Computed values

With r²SCAN-D4//ωB97X-D3(BJ), we obtain for the gas-phase electron-impact dissociative ionization ReO₃H + e⁻ → O⁺ + ReO₂H + 2e⁻ (remark: not checked against measurements; a ground state's spin is unsure) a thermodynamic energy threshold E_thr at 0 K of 20.67 eV.
With rev-vdW-DF2, we obtain for Br atom transfer from adsorbed MoBr₄ to the Si-terminated Mo₃Si(110) surface, leaving MoBr₃* (remark: this method puts whole depositions too far uphill) a Δ_rE for separately adsorbed species of -0.58 eV.
With r²SCAN+rVV10, we obtain for rutile-phase TiO₂ containing 2 Ga in place of Ti and 1 vacant O site per 8 formula units (most stable configuration found, (101)-oriented film pseudomorphic on MoO₂, P1 symmetry, axes of the ideal rutile cell) (remark: not checked against measurements; for one orientation of the dopants; undoped rutile TiO2 comes out much too soft; includes local shifts around the defects) a site-averaged Ti polar displacement δ_a of 0.085 Å, an average polar displacement of Ti along b of 0.039 Å, a site-averaged Ti polar displacement δ_c of 0.082 Å and an ionic contribution to the polarization based on formal charges of 13.7 μC/cm2.
Calculations on a free-standing [21̄1̄0] nanowire (d = 0.46 nm) of cobalt (Co) (P6₃/mmc, hexagonal) (4 atoms per unit cell) with RPBE on rescaled PBEsol geometries yield a N(E_F) of 1.61 states/(eV atom).
Calculations on dimethylbis(methylcyclopentadienyl)hafnium adsorbed on Si(100)-(2×1), with one H on each dimer atom (1.18 nm² cell) with transition-state theory on optB88-vdW//r²SCAN+rVV10 (remark: not checked against measurements; crowded by its periodic images) yield an Arrhenius desorption activation energy of the intact molecule at 250 °C of 0.71 eV, a log10 of the rate coefficient for molecular desorption in s⁻¹ at 150 °C of 9.1, a log10 of the rate coefficient for molecular desorption in s⁻¹ at 250 °C of 10.7, a log10 of the rate coefficient for molecular desorption in s⁻¹ at 350 °C of 11.8 and a log10 of the rate coefficient for molecular desorption in s⁻¹ at 450 °C of 12.5.
With rev-vdW-DF2, we obtain for AlH3F adsorbed on Ir(111) (remark: a bond is so stretched that an adsorbate may be little more than its pieces) a net Bader charge of the adsorbate of 0.91 e, a work function change upon adsorption at one adsorbate per 1.03 nm² of 0.10 eV and a maximum harmonic vibrational wavenumber of the adsorbate of 1997 cm⁻¹.
With ωB97M-V//ωB97X-D3(BJ), we obtain for gaseous ZrHF2 (name: difluorohydridozirconium) (remark: not checked against measurements) an ionisation energy (vertical) of 8.04 eV, an adiabatic ionization energy of 7.69 eV, a VEA of 0.76 eV, an EA_ad of 0.82 eV and a VDE (anion) of 0.87 eV.
With HSE06 on r²SCAN geometries, we obtain for a Zn atom (bonded to 4 O at 1.90 to 2.17 Å) in amorphous In-Ga-Zn oxide (In:Ga:Zn = 1:3:6) (defect-free, quenched sample 1) (remark: such values missed their lab check; a learned potential made the glass) a ⁶⁷Zn quadrupolar coupling constant C_Q of 28.1 MHz.
With HSE06 hybrid DFT, we obtain for a C vacancy near the SiO₂/4H-SiC(0001) and (000-1) interfaces (1.3 Å into the 4H-SiC from interface 1, the Si face, (0001), of 4H-SiC against SiO2, at a site bonded to 4 Si, Fermi level at the VBM of 4H-SiC, against graphite) (remark: one site in one model; includes a wider rearrangement of the stack; not checked against measurements) an E^f (q = 0) of 4.57 eV.
Calculations on a wurtzite-type Al₀.₆₇Sc₀.₃₃N(0001) capacitor with Ti-terminated TiN(111) electrodes at zero bias (8 cation planes thick, ordered alloy with zigzag chains of the rarer cation, at -2% biaxial strain, rock-salt TiN strained to fit the film, abrupt single-domain model) with r²SCAN+rVV10 (remark: the same calculation in HSE06 missed its lab check; the electrode is strained by up to 7.5%) yield an electron barrier height for polarization directed away from the interface of 0.92 eV, an electron barrier height for polarization directed toward the interface of 2.12 eV, a hole injection barrier at the electrode from which the polarization points away of 2.74 eV and a p-type Schottky barrier with polarisation pointing towards the interface of 1.54 eV.
Calculations on I on As's site in zinc-blende GaAs (F-43m) (charge +2, no free-carrier scattering, 1e20 defects/cm³) with PBEsol (partly with r²SCAN force constants) + T-matrix and Boltzmann transport (remark: the same calculation in r2SCAN missed its lab check on dopants that give free carriers; the defect's scattering is probably a little low) yield a relative lowering of the 300 K lattice thermal conductivity of 44 % and a Δ(1/κ) at 300 K of 22 m K/kW.
Calculations on the aqueous cleavage of the Si-O bond of Si(OH)3-OSi(OH)3 (a cluster model of SiO2) by HF2⁻ (4 further explicit waters, etchant at 1 mol/L, an alternative to the lowest path found, associative path) with LC-ωPBE-D3(BJ)/SMD//B3LYP-D4 (remark: this method missed its lab check) yield a ΔG‡(25 °C, largest rise from reactants or any earlier minimum) of 44.6 kJ mol⁻¹.
With PBE0-D3(BJ) on r²SCAN+rVV10 geometries, we obtain for one CO molecule in a-Si:H (10% H, H₁₂Si₁₀₈ cell) (site of lowest insertion energy in one supercell, nearest atom of the unperturbed glass 2.88 Å from its center, tightest contact C–Si 2.62 Å) (remark: not checked against measurements; a learned potential made the glass; for the intact gas, which may also react with the glass) a ΔE_sol (free gas → dissolved state, negative if exothermic) of 0.15 eV.
Calculations on tungsten disilicide (WSi₂) (I4/mmm, tetragonal) (C11b structure, (010)[100] shear, all other stress components relaxed) with r2SCAN meta-GGA yield a stored elastic energy under 1.4% shear deformation of 1.8 meV per atom, a stored elastic energy under 3.5% shear deformation of 11.2 meV per atom, a stored elastic energy under 7% shear deformation of 44.0 meV per atom, a stored elastic energy under 10.5% shear deformation of 97.1 meV per atom and a stored elastic energy under 14% shear deformation of 168.4 meV per atom.
With rev-vdW-DF2, we obtain for the reaction AlH3F* → AlH2F* + H* on Al-terminated Al3Ti(110) (remark: this method missed its lab check) an activation energy from the adsorbed reactant of 0.02 eV.
Calculations on an O atom (bonded to 2 Ga and 1 Zn; 3.01 Å from the defect) at an O vacancy holding two H (charge 0; as two H on metals; the missing O was bonded to 1 In and 2 Ga; nearest metals Ga at 2.0 Å, Ga at 2.0 Å, In at 2.4 Å, Zn at 2.9 Å and Zn at 3.0 Å) in non-crystalline InGaZnO₄ with r2SCAN meta-GGA (remark: such values missed their lab check; a learned potential made the glass) yield a NQCC C_Q for ¹⁷O of 4.85 MHz and an electric-field-gradient (EFG) asymmetry η of 0.29.